Simulation summary

[r2SCAN] magnesium-doped wurtzite ZnS (33.3% of cation sites), single-domain, fully relaxed Zn32Mg16S48 supercell, one special quasi-random structure (remark: not checked against measurements): elastic constant C11 = 112 GPa, elastic constant C12 = 56 GPa, elastic constant C13 = 45 GPa, elastic constant C33 = 126 GPa, elastic constant C44 = 25 GPa
[LDA] polar orthorhombic (Pca21) HfO2 with Mg on 6.25% of the cation sites and Mo on 6.25% of the cation sites, no applied stress, random alloy modelled by one Hf28Mg2Mo2O64 SQS, single-domain, axis convention: 1 the longest axis, 3 parallel to P on the fluorite-referenced branch (remark: not checked against measurements): elastic constant C11 = 386 GPa, elastic constant C22 = 392 GPa, elastic constant C33 = 381 GPa, elastic constant C23 = 130 GPa, elastic constant C13 = 117 GPa, elastic constant C12 = 152 GPa
[HSE06] polar orthorhombic (Pca21) Hf0.75Zr0.25O2 with Sc on 12.5% of the cation sites and compensating vacancies on 3.12% of the O sites, no applied stress, random alloy modelled by one Hf21Zr7Sc4O62 SQS, single-domain, axis convention: 1 the longest axis, 3 parallel to P on the fluorite-referenced branch (remark: not checked against measurements): elastic constant C11 = 329 GPa, elastic constant C22 = 401 GPa, elastic constant C33 = 412 GPa, elastic constant C23 = 129 GPa, elastic constant C13 = 97 GPa, elastic constant C12 = 127 GPa
[r2SCAN+rVV10] polar orthorhombic Hf0.75Zr0.25O2 with Ge substituting for 6.25% of the cations, no applied stress, random alloy modelled by one Hf23Zr7Ge2O64 SQS, single-domain, axis convention: 1 the longest axis, 3 parallel to P on the fluorite-referenced branch (remark: not checked against measurements): elastic constant C11 = 312 GPa, elastic constant C22 = 391 GPa, elastic constant C33 = 395 GPa, elastic constant C23 = 134 GPa, elastic constant C13 = 92 GPa, elastic constant C12 = 119 GPa
[PBEsol] polar orthorhombic (Pca21) ZrO2 with Ca on 6.25% of the cation sites and Nb on 12.5% of the cation sites, no applied stress, random alloy modelled by one Zr26Nb4Ca2O64 SQS, single-domain, axis convention: 1 the longest axis, 3 parallel to P on the fluorite-referenced branch (remark: not checked against measurements): elastic constant C11 = 322 GPa, elastic constant C22 = 356 GPa, elastic constant C33 = 357 GPa, elastic constant C23 = 124 GPa, elastic constant C13 = 106 GPa, elastic constant C12 = 127 GPa
[LDA] polar Pca2₁ phase of ZrO2 with 3.12 cat.% Al and H on 1.56% of anion sites, no applied stress, random alloy modelled by one Zr31AlO63H SQS, single-domain, axis convention: 1 the longest axis, 3 parallel to P on the fluorite-referenced branch (remark: not checked against measurements): elastic constant C11 = 389 GPa, elastic constant C22 = 384 GPa, elastic constant C33 = 362 GPa, elastic constant C23 = 130 GPa, elastic constant C13 = 125 GPa, elastic constant C12 = 160 GPa
[LDA] polar orthorhombic (Pca21) ZrO2 with La on 3.12% of the cation sites and V on 3.12% of the cation sites, no applied stress, random alloy modelled by one Zr30LaVO64 SQS, single-domain, axis convention: 1 the longest axis, 3 parallel to P on the fluorite-referenced branch (remark: not checked against measurements): elastic constant C11 = 336 GPa, elastic constant C22 = 368 GPa, elastic constant C33 = 351 GPa, elastic constant C23 = 126 GPa, elastic constant C13 = 108 GPa, elastic constant C12 = 136 GPa
[LDA] polar orthorhombic (Pca21) HfO2 with Y on 12.5% of the cation sites and W on 6.25% of the cation sites, no applied stress, random alloy modelled by one Hf26Y4W2O64 SQS, single-domain, axis convention: 1 the longest axis, 3 parallel to P on the fluorite-referenced branch (remark: not checked against measurements): elastic constant C11 = 368 GPa, elastic constant C22 = 381 GPa, elastic constant C33 = 371 GPa, elastic constant C23 = 130 GPa, elastic constant C13 = 118 GPa, elastic constant C12 = 148 GPa
[HSE06] polar Pca2₁ phase of Hf0.5Zr0.5O2 with 6.25 cat.% Al and Cl on 3.12% of anion sites, no applied stress, random alloy modelled by one Hf15Zr15Al2O62Cl2 SQS, single-domain, axis convention: 1 the longest axis, 3 parallel to P on the fluorite-referenced branch (remark: not checked against measurements): elastic constant C11 = 230 GPa, elastic constant C22 = 374 GPa, elastic constant C33 = 369 GPa, elastic constant C23 = 117 GPa, elastic constant C13 = 47 GPa, elastic constant C12 = 91 GPa
[r2SCAN+rVV10] polar orthorhombic (Pca21) Hf0.5Zr0.5O2 with Sc on 9.38% of the cation sites and P on 9.38% of the cation sites, no applied stress, random alloy modelled by one Hf13Zr13Sc3P3O64 SQS, single-domain, axis convention: 1 the longest axis, 3 parallel to P on the fluorite-referenced branch (remark: not checked against measurements): elastic constant C11 = 290 GPa, elastic constant C22 = 320 GPa, elastic constant C33 = 335 GPa, elastic constant C23 = 143 GPa, elastic constant C13 = 102 GPa, elastic constant C12 = 122 GPa
[HSE06] polar orthorhombic (Pca21) Hf0.5Zr0.5O2 with Y on 12.5% of the cation sites and F on 6.25% of the anion sites, stress-free, one quasi-random Hf14Zr14Y4O60F4 cell, single domain, axis 1 the long one and 3 along the polarization as counted from fluorite (remark: not checked against measurements): elastic constant C11 = 330 GPa, elastic constant C22 = 384 GPa, elastic constant C33 = 381 GPa, elastic constant C23 = 128 GPa, elastic constant C13 = 96 GPa, elastic constant C12 = 129 GPa
[r2SCAN+rVV10] polar orthorhombic (Pca21) Hf0.5Zr0.5O2 with Ba on 6.25% of the cation sites and Nb on 12.5% of the cation sites, no applied stress, random alloy modelled by one Hf13Zr13Nb4Ba2O64 SQS, single-domain, axis convention: 1 the longest axis, 3 parallel to P on the fluorite-referenced branch (remark: not checked against measurements): elastic constant C11 = 317 GPa, elastic constant C22 = 338 GPa, elastic constant C33 = 329 GPa, elastic constant C23 = 116 GPa, elastic constant C13 = 94 GPa, elastic constant C12 = 124 GPa
[r2SCAN] polar orthorhombic (Pca21) HfO2 with Y on 12.5% of the cation sites and compensating vacancies on 3.12% of the O sites, ε_biax = -2%, (111) film, one Hf28Y4O62 SQS, monodomain, axes: 1 long, 3 along P (P = 0 in fluorite) (remark: not checked against measurements): elastic constant C11 = 383 GPa, elastic constant C22 = 406 GPa, elastic constant C33 = 410 GPa, elastic constant C23 = 145 GPa, elastic constant C13 = 135 GPa, elastic constant C12 = 161 GPa
[r2SCAN] polar orthorhombic (Pca21) Hf0.5Zr0.5O2 with S on 1.56% of the anion sites, stress-free, one quasi-random Hf16Zr16O63S cell, single domain, axis 1 the long one and 3 along the polarization as counted from fluorite (remark: not checked against measurements): elastic constant C11 = 363 GPa, elastic constant C22 = 387 GPa, elastic constant C33 = 376 GPa, elastic constant C23 = 126 GPa, elastic constant C13 = 103 GPa, elastic constant C12 = 142 GPa
[r2SCAN] polar orthorhombic (Pca21) Hf0.5Zr0.5O2 with Al on 12.5% of the cation sites and Mo on 6.25% of the cation sites, no applied stress, random alloy modelled by one Hf13Zr13Al4Mo2O64 SQS, single-domain, axis convention: 1 the longest axis, 3 parallel to P on the fluorite-referenced branch (remark: not checked against measurements): elastic constant C11 = 159 GPa, elastic constant C22 = 345 GPa, elastic constant C33 = 344 GPa, elastic constant C23 = 115 GPa, elastic constant C13 = 31 GPa, elastic constant C12 = 82 GPa
[PBEsol] polar orthorhombic (Pca21) Hf0.75Zr0.25O2 with Ba on 6.25% of the cation sites and compensating vacancies on 3.12% of the O sites, stress-free, one quasi-random Hf23Zr7Ba2O62 cell, single domain, axis 1 the long one and 3 along the polarization as counted from fluorite (remark: not checked against measurements): elastic constant C11 = 341 GPa, elastic constant C22 = 320 GPa, elastic constant C33 = 329 GPa, elastic constant C23 = 106 GPa, elastic constant C13 = 103 GPa, elastic constant C12 = 126 GPa
[PBEsol] polar orthorhombic (Pca21) HfO2 with Sc on 12.5% of the cation sites and compensating vacancies on 3.12% of the O sites, ε_biax = 0%, (001) film, one Hf28Sc4O62 SQS, monodomain, axes: 1 long, 3 along P (P = 0 in fluorite) (remark: not checked against measurements): elastic constant C11 = 362 GPa, elastic constant C22 = 379 GPa, elastic constant C33 = 379 GPa, elastic constant C23 = 128 GPa, elastic constant C13 = 113 GPa, elastic constant C12 = 144 GPa
[LDA] polar orthorhombic (Pca21) Hf0.75Zr0.25O2 with Gd on 6.25% of the cation sites and compensating vacancies on 1.56% of the O sites, no applied stress, random alloy modelled by one Hf23Zr7Gd2O63 SQS, single-domain, axis convention: 1 the longest axis, 3 parallel to P on the fluorite-referenced branch (remark: not checked against measurements): elastic constant C11 = 399 GPa, elastic constant C22 = 390 GPa, elastic constant C33 = 379 GPa, elastic constant C23 = 133 GPa, elastic constant C13 = 132 GPa, elastic constant C12 = 165 GPa
[r2SCAN] La-doped ferroelectric HfO2 (Pca21, 6.25% cation substitution, 1.56% of O sites vacant for charge compensation) with dopants filling adjacent (001) cation planes one after another, stress-free Hf30La2O63 cell, monodomain, 1 = long axis, 3 = polarization direction with fluorite as the nonpolar reference (remark: not checked against measurements): elastic constant C11 = 352 GPa, elastic constant C22 = 383 GPa, elastic constant C33 = 369 GPa, elastic constant C23 = 124 GPa, elastic constant C13 = 99 GPa, elastic constant C12 = 138 GPa
[LDA] polar Pca2₁ phase of HfO2 with 3.12 cat.% Y and H on 1.56% of anion sites, no applied stress, random alloy modelled by one Hf31YO63H SQS, single-domain, axis convention: 1 the longest axis, 3 parallel to P on the fluorite-referenced branch (remark: not checked against measurements): elastic constant C11 = 422 GPa, elastic constant C22 = 412 GPa, elastic constant C33 = 398 GPa, elastic constant C23 = 139 GPa, elastic constant C13 = 134 GPa, elastic constant C12 = 170 GPa
[PBEsol] cadmium-doped wurtzite ZnO (8.33% of cation sites), single-domain (0001) epitaxial film, 0% biaxial strain, alloy modeled by one Zn44Cd4O48 SQS (remark: not checked against measurements; the gap is narrow, which makes responses unsure): elastic constant C11 = 194 GPa, elastic constant C12 = 121 GPa, elastic constant C13 = 108 GPa, elastic constant C33 = 204 GPa, elastic constant C44 = 34 GPa